{"formula": "amorphous InGaZnO4 of low density (4.75 g/cm³)", "case": "In atom (neighbours O at 2.08, 2.09, 2.10, 2.20 and 2.27 Å; nearest metal Zn at 3.04 Å; 4.8 Å from the defect) at an O vacancy holding one H (charge 0; as H on metal; the missing O was bonded to 2 In and 1 Ga; nearest metals Ga at 1.8 Å, In at 2.3 Å, Zn at 2.9 Å, In at 3.0 Å and Ga at 3.1 Å)", "xc": "LAK on r²SCAN geometries", "remark": "not checked against measurements; a learned potential made the glass; the isotropic part lacks core polarization; this form is never the stable one in HSE06", "isotropic part of the ¹¹⁵In hyperfine tensor [MHz]": 164, "smallest-magnitude eigenvalue of the In-115 hyperfine matrix [MHz]": 160, "¹¹⁵In A-tensor principal value (middle by absolute value) [MHz]": 161, "largest-magnitude principal value of the ¹¹⁵In hyperfine tensor [MHz]": 171}